Calculated properties

When the (010) surface of BaAuBiSe3 (space group P21/m) (4.2 Å film) is calculated with SCAN+rVV10 (remark: doubtful: it includes the strain energy of another functional's geometry), the surface energy σ is 0.45 J/m². We ran N12 on Mg₅VRh₆ (010) (space group Cmmm, #65) (19.4 Å slab) and found that its workfunction is 3.71 eV. When Pb₆Sn₂Se₂AsTe₅ (space group Cm, #8) (dopants on mutually distant sites) is calculated with MACE-MPA-0 (machine-learned potential), the defect–defect interaction energy (negative if attractive) is -0.203 eV. We ran SOGGA on SrIn₂P₂ (112̄0) (space group R3̄m, #166) (4.1 Å slab) and found that its VBM depth below vacuum is 3.74 eV. We ran r2SCAN+rVV10 on Gd2S3-type yttria (001) (space group Pnma, #62) (6.4 Å slab) and found that its electron affinity χ is 3.55 eV. In experiments on Y2O3 (Ia-3), the electron affinity is 1.84 eV. We ran PBEsol on Zr substituting for Ca (next to 4 Au and 3 Pt) in Ca2PtAu (space group Amm2) (1 in 12) and found that its density of states N(E) averaged over approximately EF ± 0.4 eV is 0.452 states/eV per atom. When WCr₂ (101̄0) (space group P6₃/mmc, #194) (12.4 Å slab) is calculated with PBEsol, the workfunction is 4.53 eV. When La₅YAs₆ (010) (space group C2/m, #12) (19.3 Å slab) is calculated with HSE06, the calculated E_gap is 0.00 eV. When a neutral Al-on-In antisite defect (site 4 of 5) in In₅AlN₆ (space group P3m1, #156) (relative to the pure elements, supercell of 36 atoms) is calculated with LDA (remark: doubtful: it includes the strain energy of another functional's geometry), the formation enthalpy is -2.68 eV. We ran HSE06 on P substituting for Cu (site 2 of 2) in famatinite-type Cu₃AsSe₄ (site fraction 1/12) and found that its substitution energy is 2.78 eV. When Fe₂PtNi (space group I4/mmm, #139) is calculated with PBEsol+SOC, the density of states N(E) averaged over approximately EF ± 0.2 eV is 0.661 states/eV per atom, the highest spin magnetic moment among all atomic sites is 2.748 Bohr magnetons and the maximum absolute m_orb over all atomic sites is 0.072 Bohr magnetons. We ran MACE-MPA-0 (machine-learned potential) on Cu6AsPS4Se4 (space group Amm2) and found that its compression modulus is 57 GPa. We ran EAM (force field) on Fe5Pt5Pd2 (space group C2/m) (remark: without LO-TO splitting) and found that its highest Γ-point phonon frequency is 247 cm⁻¹. When Cd₄HgS₃Se₂ (space group R3m, #160) is calculated with HLE16, the calculated lowest direct bandgap is 1.434 eV. When Sn substituting for In in InAl5Sb6 (space group P3m1) (1 in 4) is calculated with r2SCAN+rVV10 (remark: doubtful: it includes the strain energy of another functional's geometry), the substitution energy is 1.21 eV. When a neutral As vacancy (site 1 of 4) in Ga3Al2PAs4 (space group P1) (30-atom cell, from the pure elements) is calculated with r2SCAN, the formation enthalpy is 4.27 eV. When Br substituting for Se (next to 2 Au and 1 Mn) in MnAuSe₄ (space group P2/m, #10) (x_Br = 6.25%) is calculated with HSE06, the total spin magnetic moment of the cell is 13.82 Bohr magnetons and the highest spin magnetic moment among all atomic sites is 3.939 Bohr magnetons. When ordered Rb₀.₅Li₀.₅Br (001) (space group P4/nmm, #129) (9.6 Å slab) is calculated with HISS, the electron affinity χ is 1.36 eV. We ran EV93 on Zr₂TiRuN₄ (space group P2₁/m, #11) and found that its density of states N(E) averaged over approximately EF ± 0.4 eV is 0.268 states/eV per atom. When a (10-10) film of SrMgGa₄ (about 12 Å thick, orientation given in the ordered crystal's axes, with indium in place of the outermost gallium) is calculated with PBEsol, the workfunction is 4.10 eV. We ran BEEF-vdW on a neutral P monovacancy (site 1 of 2) in Y₈P₃S₄ (space group C2/m, #12) (30-atom simulation cell) and found that its density of states N(E) averaged over approximately EF ± 0.4 eV is 0.436 states/eV per atom. When Ag₄CuZn₅ (101) (space group P4/mmm, #123) (11.5 Å slab) is calculated with vdW-DF-C09, the density of states N(E) averaged over approximately EF ± 0.2 eV is 0.259 states/eV per atom. We ran N12-SX on a neutral Hg-on-S antisite (next to 2 Hg) in CdHg5S6 (space group P1) (24-atom cell) and found that its calculated widest DOS gap near the Fermi level EF is 1.099 eV and its calculated HOMO-LUMO gap is 1.099 eV. We ran r2SCAN on V substituting for Cu in L12 AuCu3 (space group Pm-3m) (1 in 24) and found that its density of states N(E) averaged over approximately EF ± 0.4 eV is 0.345 states/eV per atom, its spin polarization near the Fermi level is 12.93 % and its highest spin magnetic moment among all atomic sites is 2.351 Bohr magnetons. We ran PET-MAD-S 1.6 (machine-learned potential) on Ba₈Mg₂InSn (space group I4/mmm, #139) and found that its average volume per atom is 48.5 Å³ per atom. When a neutral Ag-on-Cu antisite defect (next to 2 Ag, 4 Cu, 2 Ni and 4 Sn) in NiAg₅Cu₆Sn₄ (space group Pm, #6) (relative to the pure elements, supercell of 32 atoms) is calculated with PET-OMat-S (machine-learned potential), the formation enthalpy is 0.20 eV. When Pt₃AuB₄ (space group C222, #21) is calculated with PBEsol, the ΔHf is 0.05 eV atom⁻¹. When Cd substituting for Mg in Mg2AuZn3 (space group R-3m) (1 in 8) is calculated with r2SCAN, the unit-cell edge length a is 5.148 Å, the lattice parameter c is 13.02 Å, the average distance from the impurity site to the 16 nearest atoms is 3.103 Å and the relative variation of the volume per atom is 0.273 %. We ran OFR2 on CaCuO2 (space group P4/mmm) and found that its density of states N(E) averaged over approximately EF ± 0.4 eV is 0.176 states/eV per atom. When NbV₂Ga₂ (space group C2/m, #12) is calculated with PET-OMat-S (machine-learned potential), the lowest ω_opt(Γ) (< 0 if imaginary) is 151.6 cm⁻¹. We ran r2SCAN+D3(BJ) on In substituting for Cd in Fr2CdTe2 (space group Ibam) (1 in 6) (remark: doubtful: it includes the strain energy of another functional's geometry) and found that its substitution energy is 0.84 eV. We ran HSE06 on CaGeSeO6 (space group P312) and found that its calculated E_gap is 5.08 eV.